compound & symmetry & case & theory & remark & calculated bandgap energy [eV] \\
\hline
ordered Sr0.5Ca0.5CrO4 & C2/m & - & DD-PBE0 & - & 5.45 \\
PbSnPo2 & R-3m & (10-10) surface, 8.0 Å film & HSE06 & - & 0.87 \\
Ba2CaRuO6 & Fm-3m & - & LDA (VWN) & not the ground state & 0.00 \\
Hf4C3 & R-3m & (11-20) surface, 8.2 Å film & MS-B86bl & - & 0.00 \\
(11-20) CaZn surface & R-3m & d_slab = 10.9 Å & HSE06 & - & 0.00 \\
ScTiSi & P4/nmm & - & MS-PBEl & - & 0.00 \\
Zr2AsN & - & slab cut parallel to the (110) plane, around 8 Å thick, {100} surface in the parent cubic setting, substitutional C on the outermost As sites & AM05 & - & 0.00 \\
LuSn2 & - & slab cut parallel to the (001) plane, roughly 8 Å in thickness, outermost Lu sites occupied by Y & HSE06 & - & 0.00 \\